First-principles data

r²SCAN gives SrMgCu2Ge2 (space group P-3m1) a unscreened plasma energy of free electrons of 4.72 eV, a least unscreened plasma energy over polarisations of 4.05 eV, a lowest plasmon of 1.90 eV, a width of clear window above plasmon of 0.00 eV, a sunlight absorbed by an opaque piece of 48 % and a daylight through a 10 nm film of 46 %.

r²SCAN gives LuRhIn (space group Pnma) a unscreened plasma energy of free electrons of 3.91 eV, a least unscreened plasma energy over polarisations of 2.73 eV, a lowest plasmon of 13.72 eV, a sunlight absorbed by an opaque piece of 41 %, a daylight through a 10 nm film of 25 % and a width of hyperbolic range of 0.00 eV.

r²SCAN gives SrCu4AsP2 (space group P4/mmm) a unscreened plasma energy of free electrons of 4.07 eV, a least unscreened plasma energy over polarisations of 3.94 eV, a lowest plasmon of 15.93 eV, a sunlight absorbed by an opaque piece of 56 %, a daylight through a 10 nm film of 40 % and a width of hyperbolic range of 0.00 eV.

r²SCAN gives ThSiSe (space group I4/mmm) a unscreened plasma energy of free electrons of 2.91 eV, a least unscreened plasma energy over polarisations of 0.61 eV, a lowest plasmon of 17.06 eV, a sunlight absorbed by an opaque piece of 55 %, a daylight through a 10 nm film of 41 % and a width of hyperbolic range of 0.88 eV.